formula; space group; theory; formation energy [eV/atom]
MgGaAt₅; P2₁/m; r2SCAN+rVV10; -0.60
LiB2H7; P4122; DFT (r2SCAN); -0.21